Calculated properties

- C₁₆H₁₄ (C2/c): r2SCAN+rVV10 shifted to the HSE06 gap n(0) 1.73, high-frequency relative permittivity 2.99, 589 nm refractive index 1.75, Δn(λ → ∞) 0.020, Δn at 589 nm 0.022, Abbe number 59
- AgBiO(SeO₄) (C2/c): r2SCAN shifted to the HSE06 gap n(0) 2.10, high-frequency relative permittivity 4.41, 589 nm refractive index 2.37, Δn(λ → ∞) 0.227, Δn at 589 nm 0.630, direct optical absorption onset E_onset at 1 μm⁻¹ 1.98 eV
- AgTeO₃ (P2₁/c): r2SCAN shifted to the HSE06 gap n(0) 2.18, high-frequency relative permittivity 4.74, 589 nm refractive index 2.27, Δn(λ → ∞) 0.163, Δn at 589 nm 0.201, Abbe number 16
- K₂NaRhCl₆ (P3̄m1): r2SCAN+rVV10 shifted to the HSE06 gap n(0) 1.76, high-frequency relative permittivity 3.09, 589 nm refractive index 1.80, Δn(λ → ∞) 0.008, Δn at 589 nm 0.011, Abbe number 24
- ErTmO₂(CN₂) (P3m1): r2SCAN shifted to the HSE06 gap n(0) 1.95, high-frequency relative permittivity 3.79, 589 nm refractive index 1.98, Δn(λ → ∞) 0.334, Δn at 589 nm 0.364, Abbe number 40
- Li₂MnUSe₄ (P2/m): r2SCAN shifted to the HSE06 gap n(0) 2.60, high-frequency relative permittivity 6.78, 589 nm refractive index 3.12, Δn(λ → ∞) 0.229, Δn at 589 nm 0.659, direct optical absorption onset E_onset at 1 μm⁻¹ 2.00 eV
- LaYO₂I₂ (P4mm): r2SCAN+rVV10 shifted to the HSE06 gap n(0) 2.10, high-frequency relative permittivity 4.42, 589 nm refractive index 2.16, Δn(λ → ∞) 0.094, Δn at 589 nm 0.104, Abbe number 27
- Rb₄PbP₂Se₈ (Ibam): r2SCAN+rVV10 shifted to the HSE06 gap n(0) 2.33, high-frequency relative permittivity 5.42, 589 nm refractive index 2.50, Δn(λ → ∞) 0.103, Δn at 589 nm 0.171, direct optical absorption onset E_onset at 1 μm⁻¹ 2.81 eV
- Na3Mn2SbO6 (C2/m): r2SCAN+U shifted to the HSE06 gap n(0) 1.82, high-frequency relative permittivity 3.31, 589 nm refractive index 1.85, Δn(λ → ∞) 0.074, Δn at 589 nm 0.084, direct optical absorption onset E_onset at 1 μm⁻¹ 3.89 eV
- Sr₂CoHfO₆ (Fm3̄m): r2SCAN+U shifted to the HSE06 gap n(0) 2.35, high-frequency relative permittivity 5.53, 589 nm refractive index 2.55, direct optical absorption onset E_onset at 1 μm⁻¹ 2.76 eV, calculated offset of the absorption onset above the band gap 0.42 eV, direct optical absorption onset E_onset at 10 μm⁻¹ 3.08 eV
- Li₂CeCmMo₄O₁₆ (P4̄): r2SCAN+U shifted to the HSE06 gap n(0) 2.08, high-frequency relative permittivity 4.33, 589 nm refractive index 2.14, Δn(λ → ∞) 0.057, Δn at 589 nm 0.059, direct optical absorption onset E_onset at 1 μm⁻¹ 2.91 eV
- Rb₂Sr(CO₃)₂ (R3̄m): r2SCAN shifted to the HSE06 gap n(0) 1.58, high-frequency relative permittivity 2.49, 589 nm refractive index 1.59, Δn(λ → ∞) 0.129, Δn at 589 nm 0.136, Abbe number 66
- K₃Sc₂InO₆ (C2/m): r2SCAN shifted to the HSE06 gap n(0) 1.86, high-frequency relative permittivity 3.47, 589 nm refractive index 1.90, Δn(λ → ∞) 0.084, Δn at 589 nm 0.093, Abbe number 37
- Co₃B₇O₁₃Br (F222): r2SCAN+U shifted to the HSE06 gap n(0) 1.80, high-frequency relative permittivity 3.22, 589 nm refractive index 1.82, Δn(λ → ∞) 0.002, Δn at 589 nm 0.001, Abbe number 48
- CaAu₂GeSe₂S₂ (C2): r2SCAN+rVV10 shifted to the HSE06 gap n(0) 2.62, high-frequency relative permittivity 6.85, 589 nm refractive index 2.85, Δn(λ → ∞) 0.184, Δn at 589 nm 0.175, direct optical absorption onset E_onset at 1 μm⁻¹ 2.68 eV
- sodium cyanide phase III: r2SCAN shifted to the HSE06 gap n(0) 1.53, high-frequency relative permittivity 2.34, 589 nm refractive index 1.55, Δn(λ → ∞) 0.232, Δn at 589 nm 0.243, Abbe number 48 [observed: NaCN (Fm-3m): refractive index 1.45 (at 590 nm)]